Simulation summary

## tetragonal BaRuP (P4/nmm, no. 129)
DFT-r2SCAN results
density of states within about 0.2 eV of the Fermi level: 0.571 states/eV per atom

## orthorhombic TaNb2Sb3 (Imm2, no. 44)
DFT-PBEsol results
lowest optical phonon at the zone centre (negative if imaginary): 42.48 cm⁻¹

## Ti6O (P-31m)
optB86b-vdW+U results
density of states within about 0.2 eV of the Fermi level: 0.732 states/eV per atom

## Hf2V3Cu (R-3m)
DFT-HSE06 results
remark: doubtful: it includes the strain energy of another functional's geometry
formation energy: 0.04 eV/atom